Calculated properties

| crystal | space group | method | result |
|---|---|---|---|
| Ta5NiRu6 | Immm, #71 | r²SCAN | average Ta Bader charge 1.32 e; average Ni Bader charge -0.19 e; average Ru Bader charge -1.07 e |
| CaIr2Ge2 | I4/mmm, #139 | r²SCAN | average Ca Bader charge 1.44 e; average Ir Bader charge -0.86 e; average Ge Bader charge 0.14 e |
| Ni7GaB2 | I4/mmm, #139 | r²SCAN | average Ni Bader charge 0.01 e; average Ga Bader charge 0.46 e; average B Bader charge -0.26 e |
| Nb3GeC2 | P6_3/mmc, #194 | r²SCAN | average Nb Bader charge 1.51 e; average Ge Bader charge -0.84 e; average C Bader charge -1.84 e |
| MgGaSn2 | P4/mmm, #123 | r²SCAN | average Mg Bader charge 1.50 e; average Ga Bader charge -0.27 e; average Sn Bader charge -0.62 e |
| CaMg2Pd2Sn2 | R-3m, #166 | r²SCAN | average Ca Bader charge 1.40 e; average Mg Bader charge 1.55 e; average Pd Bader charge -1.38 e; average Sn Bader charge -0.87 e |
| BaPt2GaSi | P4/nmm, #129 | r²SCAN | average Ba Bader charge 1.29 e; average Pt Bader charge -1.22 e; average Ga Bader charge 0.43 e; average Si Bader charge 0.71 e |
| Mg6ZrS8 | Fm-3m, #225 | r²SCAN | average Mg Bader charge 1.71 e; average Zr Bader charge 2.24 e; average S Bader charge -1.57 e |
| RbSrNbS4 | P2_1/m, #11 | r2SCAN+rVV10 | average Rb Bader charge 0.84 e; average Sr Bader charge 1.56 e; average Nb Bader charge 1.90 e; average S Bader charge -1.08 e |
| AlTe | Fmm2, #42 | r2SCAN+rVV10 | average Te Bader charge -1.34 e |
| Ba3AlHO4 | Pnma, #62 | r²SCAN | average Ba Bader charge 1.52 e; average Al Bader charge 2.52 e; average O Bader charge -1.59 e; average H Bader charge -0.72 e |
| MgNb2Ru3 | P4/mmm | r²SCAN | average Mg Bader charge 1.58 e; average Nb Bader charge 1.25 e; average Ru Bader charge -1.36 e |